First-principles data

According to HISS, HfPd2Ag (space group P4/mmm) has a wavenumber of the lowest-lying optical phonon at the Brillouin zone centre (negative if imaginary) of 34.53 1/cm.